According to PBEsol on HSE06 geometries, substitutional manganese on the silicon site (Mn<sub>Si</sub>) in 4H-SiC (4H polytype, charge -2, spin 5/2, on the hexagonal site of Si, about C3v symmetry, nucleus: C with 3 Si at 1.81 to 1.82 Å and 1 Mn at 2.07 Å, 2.07 Å from the atom with the most spin) has a carbon-13 contact hyperfine coupling of -3.73 MHz, a ¹³C anisotropic hyperfine parameter b (A∥ = a + 2b) of 1.12 MHz and a Voronoi spin population of the atom of 0.071 electrons.